First-principles data

hexagonal TaNbC2 (P-6m2)
functional: r2SCAN meta-GGA
DOS within ~0.4 eV of E_F: 0.397 states/eV per atom

rock-salt ZrN (Fm-3m), neutral C interstitial, 32-atom cell
functional: r²SCAN+SOC
DOS within ~0.4 eV of E_F: 0.288 states/eV per atom

cubic Mg2AgAu (Fm-3m)
functional: DFT (PBEsol)
DOS within ~0.4 eV of E_F: 0.273 states/eV per atom
isotropic shear modulus μ (Hill approximation): 32.97 GPa
E_VRH: 87.52 GPa
orientationally averaged unscreened plasma frequency: 8.218 eV
ρ × λ (directional average): 9.487 10⁻¹⁶ Ω m²
alloy formation enthalpy from the Pm-3m parent compounds MgAg and MgAu: -18.91 meV/atom

cubic CuZnH3 (Pm-3m)
functional: RPBE
DOS within ~0.4 eV of E_F: 0.208 states/eV per atom
elastic tensor component C11: 46.50 GPa
elastic tensor component C12: 69.79 GPa
elastic tensor component C44: -34.19 GPa

Cu3Au-type TaIr3, neutral C interstitial, supercell size: 32 atoms
functional: r2SCAN meta-GGA
DOS within ~0.4 eV of E_F: 0.372 states/eV per atom

MoVS2Se2 (P3m1)
functional: DFT (PBE)
DOS within ~0.4 eV of E_F: 0.284 states/eV per atom
DOS spin polarization near E_F: -23.77 %
largest single-site spin moment (m_max): 0.766 Bohr magnetons

hexagonal Mn6IrPt (P-6m2), ε_biaxial = +1%, strain plane (0001)
functional: AM05
DOS within ~0.4 eV of E_F: 0.938 states/eV per atom

hexagonal NbWSe2Te2 (P-6m2), neutral Cu interstitial, supercell size: 24 atoms
functional: rev-vdW-DF2
remark: doubtful
DOS within ~0.4 eV of E_F: 0.350 states/eV per atom

Ti2Sn2S5Te3 (Pm), Cl substituting for S (site 4 of 5), 20% Cl
functional: DFT-LDA
DOS within ~0.4 eV of E_F: 0.353 states/eV per atom

Au (Fm-3m)
functional: WC
DOS within ~0.4 eV of E_F: 0.295 states/eV per atom
isotropic shear modulus μ (Hill approximation): 34.09 GPa
E_VRH: 96.58 GPa
elastic tensor component C11: 211.0 GPa
elastic tensor component C12: 184.1 GPa
elastic tensor component C44: 62.29 GPa
experiment: shear modulus = 28 GPa (fcc, polycrystal), Young's modulus = 78.5 GPa (fcc), C11 = 194 GPa (single crystal), C12 = 163 GPa (fcc, 298 K), C44 = 42 GPa (fcc)

TiNbAl6 (Cmmm)
functional: r2SCAN meta-GGA
DOS within ~0.4 eV of E_F: 0.309 states/eV per atom

orthorhombic PtSi
functional: revPBE
DOS within ~0.4 eV of E_F: 0.260 states/eV per atom

trigonal TaTiNb2C2 (P3m1), W-on-Ti substitution (site 1 of 2), 16.7% W-doped
functional: DFT (PBE)
DOS within ~0.4 eV of E_F: 0.534 states/eV per atom

Pb2GeSn (R3m)
functional: r2SCAN meta-GGA
DOS within ~0.4 eV of E_F: 0.194 states/eV per atom

tetragonal RuNiAl3 (I4mm)
functional: r2SCAN meta-GGA
DOS within ~0.4 eV of E_F: 0.267 states/eV per atom

rhombohedral NbMoAl10 (R-3), Si-on-Al substitution (next to 9 Al and 3 Mo), 1/40 substitution
functional: r2SCAN meta-GGA
DOS within ~0.4 eV of E_F: 0.208 states/eV per atom

RbSr3AsSe2 (P4/mmm)
functional: PBE+D3(BJ)
DOS within ~0.4 eV of E_F: 0.286 states/eV per atom

WMoSe2Te2 (Pm), I substituting for Se (site 1 of 4), 12.5% I
functional: optB88-vdW
remark: doubtful: the average over energy may be far from the value at the Fermi level itself, and can even change the other way
DOS within ~0.4 eV of E_F: 0.327 states/eV per atom

EuCo9Si2 (I41/amd), Pt substituting for Co (12-fold site), 1 in 18
functional: DFT (PBEsol)
remark: doubtful
DOS within ~0.4 eV of E_F: 1.588 states/eV per atom
DOS spin polarization near E_F: 0.29 %

trigonal Ga4N3As (P3m1), Ge-on-As substitution, 1/4 substitution
functional: LAK
DOS within ~0.4 eV of E_F: 0.070 states/eV per atom

trigonal WMo3N4 (P-3m1), neutral C interstitial, supercell size: 32 atoms
functional: RPBE
DOS within ~0.4 eV of E_F: 0.388 states/eV per atom

trigonal Ge7C (P3m1)
functional: DFT (PBEsol)
DOS within ~0.4 eV of E_F: 0.141 states/eV per atom

cubic IrSn2 (Fm-3m), Al-on-Sn substitution, 1/16 substitution
functional: DFT (PBEsol)
DOS within ~0.4 eV of E_F: 0.449 states/eV per atom

W2TaMoSe8, two-dimensional (2D) nanosheet
functional: DFT (PBEsol)
remark: doubtful
DOS within ~0.4 eV of E_F: 0.362 states/eV per atom